| compound | symmetry | method | remark | mixing enthalpy with respect to R-3 Ni2Se3 and R-3 Mn2Se3 [meV atom⁻¹] |
|---|---|---|---|---|
| rhombohedral MnNiSe3 | R-3 | optB88-vdW | not the ground state; doubtful: it includes the strain energy of another functional's geometry | 30.29 |